Simulation summary

Compound; Space group; Case; Theory; Remark; Surface formation energy [J/m2]
tetragonal Hf₂FeCu(110) surface; P4/mmm; d_slab = 6.6 Å; HSE12; doubtful: it includes the strain energy of another functional's geometry; 1.89
GaAlCl4; P21/c; (001) surface, 9.4 Å film; HSE06; doubtful: it includes the strain energy of another functional's geometry; 0.01
BaTiBi3; P63/mmc; (10-10) surface, 13.0 Å film; HSE06; doubtful: it includes the strain energy of another functional's geometry; 0.26
TiV2Mo; Fm-3m; (110) surface, 8.6 Å film; LDA; doubtful: it includes the strain energy of another functional's geometry; 2.65
rhombohedral InAl₃PAs₃(11-20) surface; R3m; d_slab = 8.1 Å; LDA; doubtful: it includes the strain energy of another functional's geometry; 0.88
tetragonal Ca₃CuN₂O(110) surface; P4/mmm; d_slab = 9.8 Å; BEEF-vdW; doubtful: it includes the strain energy of another functional's geometry; 0.66
rhombohedral Ba₂NiCu(11-20) surface; R3m; d_slab = 6.4 Å; LDA; doubtful: it includes the strain energy of another functional's geometry; 0.86
orthorhombic GaB₂As₂Sb(100) surface; Imm2; d_slab = 3.5 Å; r2SCAN+SOC; doubtful: it includes the strain energy of another functional's geometry; 0.58